Simulation summary

ZrNiSiP [P4/nmm]; DFT-r2SCAN; Ni quadrupolar coupling constant CQ (absolute value): 11.5 MHz; Ni NQR frequency ν_NQR (highest line): 5.76 MHz; electric field gradient Vzz at Si: -4.94 ×10²¹ V/m²; electric field gradient asymmetry η at the silicon nucleus: 0.00; electric field gradient Vzz at P: 1.61 ×10²¹ V/m²; electric field gradient asymmetry η at the phosphorus nucleus: 0.00
As1 Sc1 Te1 [P4/nmm, no. 129]; DFT-r2SCAN; bulk modulus: 70 GPa
Na1 Nb1 S1 Se1 [P63mc, no. 186]; DFT-r2SCAN; first-neighbor distance r(Nb–S): 2.53 angstrom; first-neighbor distance r(Nb–Se): 2.62 angstrom; first-neighbor distance r(Na–S): 2.80 angstrom
F11 Ni1 Pt2 [Ibam, no. 72]; r2SCAN+U+rVV10; absolute local spin moment on Ni including SOC: 1.79 μ_B; absolute local spin moment on Pt including SOC: 0.05 μ_B; net spin magnetic moment including spin–orbit interaction: 2.24 μB per formula unit